Q: What does SCAN give for the Nb_Mg defect in AlB2-type MgB₂ (space group P6/mmm) (1 of 8 replaced)?
A: The electronic density of states near the Fermi level (within about 0.4 eV) is 0.255 states/eV per atom.